Simulation summary

compound & symmetry & system & method & surface energy σ [J/m^2] \\
\hline
CaLaTa$_{2}$N$_{4}$ & P2/m, No. 10 & (001) surface & GGA-PBE & 1.1 \\